Simulation summary

Within hybrid DFT (HSE06), ruthenium incorporated on the hafnium sublattice in baddeleyite-type HfO<sub>2</sub> (total magnetization (μB): 0 for q = -2, 1 for q = -3) (remark: a lower electronic state was found; one charge is never the lowest (negative U); the carrier changes its orbital on the way; one vibration describes it poorly; the host also self-traps holes; from an extrapolated curve; such barriers missed their lab check, and real ones can be far lower) is found to have a Marcus barrier height for hole trapping at the defect with charge -3 of 0.90 eV.